According to HISS, GaRu2Zn (I4/mmm, tetragonal) has a DOS within ~0.4 eV of EF of 0.618 states/eV per atom.

According to LDA, PdPtSSe3 (C2/m, monoclinic) (P-1 order with 46% unlike pairs) has a DOS within ~0.4 eV of EF of 0.328 states/eV per atom.

At the AM05 level, Ge4Hf2Ni4Ti (Immm, orthorhombic) shows a DOS within ~0.4 eV of EF of 0.460 states/eV per atom.

According to r2SCAN, μ-Fe6Ta7 has a DOS within ~0.4 eV of EF of 0.835 states/eV per atom, a spin polarization near the Fermi level of 4.09 % and a largest local spin magnetic moment μ_spin of 1.911 Bohr magnetons.